crystal  method  remark  result
reaction Ru(EtCp)* → Ru(cyclo[C(CH2CH2)CHCHCHCH])* + H* on Ru(10-11)  harmonic transition-state theory on RPBE//rev-vdW-DF2  -  log10(k1/s⁻¹), forward step, T = 200 °C 4.8; log10(k1/s⁻¹), forward step, T = 300 °C 6.1; log10(k1/s⁻¹), forward step, T = 400 °C 7.0; common logarithm of the rate constant of the back reaction in s⁻¹ per site, at 300 °C and unit coverages 6.9
the reaction Mo(C2H4)Br3* → MoBr3* + C2H4* on Mo(110)  harmonic transition-state theory on r²SCAN+rVV10//rev-vdW-DF2  the same calculation in rev-vdW-DF2 missed its lab check on barriers; a lower path, on which other bonds change too, may exist; a reactant or product has no intact minimum; further bonds break past the saddle  log10(k1/s⁻¹), forward step, T = 200 °C 3.1; log10(k1/s⁻¹), forward step, T = 300 °C 4.8; log10(k1/s⁻¹), forward step, T = 400 °C 5.9